DFT results

TiRhCu intermetallic in Cmcm by r2SCAN -> density 8.633 g/cm³, mean distance to the nearest neighbour 2.578 Å, lattice constant a 3.287 Å, lattice constant b 12.66 Å, lattice constant c 3.964 Å, mean distance from Rh to its 10 nearest neighbours 2.686 Å
WGe2 in I4/mmm by r²SCAN-L -> density of states within about 0.4 eV of the Fermi level 0.263 states/eV per atom
1T-palladium diselenide by r²SCAN+D3(BJ) -> bulk modulus 62 GPa
Li2AgAuP4 in P1, 1 + 1 superlattice by HSE06 -> calculated band gap 0.67 eV
Zn2Hg4TeSSe4 in Cm, 2 + 2 superlattice by SG4 -> volume 26.8 Å³/atom
lanthanum yttrium carbide (LaYC4) in P4/mmm, SL with (m, n) = (1, 1) by LDA -> volume 14.7 Å³/atom
ZrIr2Sn intermetallic in Cmcm by PBEsol -> density of states within about 0.4 eV of the Fermi level 0.446 states/eV per atom
FeCo2Ni2 intermetallic in P4/n, SL with (m, n) = (2, 2) by PBEsol -> formation energy -0.01 eV/atom
ordered Ba0.5Sr0.5O in P-6m2, SL with (m, n) = (1, 1) by r2SCAN -> volume 18.7 Å³/atom
A15 Nb3Te by N12 -> volume 17.7 Å³/atom
AgF2 (silver(II) fluoride) in Immm by rev-vdW-DF2 -> formation energy -1.15 eV/atom; vs measured: AgF2 (Pbca): formation enthalpy = -354 kJ/mol (298.15 K)
Pt4CoNi in P4/mmm, 1 + 1 superlattice by PBEsol -> bulk modulus 264 GPa